Computed values

Task: estimate the WC result for SbGaAl$_{2}$N$_{4}$ in Pm.
Answer: calculated energy gap 0.00 eV

Task: estimate the DFT-PBEsol result for GaAlN$_{2}$ in P3m1.
Answer: calculated energy gap 2.64 eV

Task: estimate the PBE0 result for TaVMoO8 in P1 (remark: doubtful: the cell's symmetry or starting geometry may have kept it from a lower structure).
Answer: calculated energy gap 3.09 eV

Task: estimate the DFT (r2SCAN) result for NbTaTiHfN$_{4}$ in P2/m.
Answer: calculated energy gap 0.00 eV